Formula; Space group; Method; Alloy formation enthalpy from the P2/m parent compounds ZrTiTe₄ and HfTiTe₄ [meV atom⁻¹]
monoclinic Ti₂ZrHfTe₈; C2/m, No. 12; rev-vdW-DF2; 0.090